Simulation summary

(1 1 0)-oriented Ta3NbC4 surface (P4/mmm), d_slab = 9.0 Å by DFT (PBE) → work function φ 3.56 eV
(11-20)-oriented CoAgAl4 surface (R-3m), d_slab = 4.1 Å by DFT (r2SCAN) → work function φ 4.06 eV
IrPd2NiGe2 (P4/nmm), (100) surface, 7.4 Å film by DFT (PBE) → work function φ 4.69 eV
(1 1 0)-oriented CsCl-type AlRu surface, d_slab = 4.2 Å by BLYP → work function φ 4.36 eV
(1 0 1)-oriented ThCr2Si2-type BaCo2As2 surface, d_slab = 11.4 Å by DFT (PBE) → work function φ 3.96 eV
(0 0 1)-oriented AgP2 surface (P2_1/c), d_slab = 3.6 Å by DFT (PBE) → work function φ 5.15 eV
(0 1 0)-oriented CoB surface (Cmcm), d_slab = 3.6 Å by DFT (PBEsol) → work function φ 5.15 eV
(1 0 0)-oriented IrPdSi2 surface (Pmn2_1), d_slab = 3.5 Å by DFT (LDA) → work function φ 4.77 eV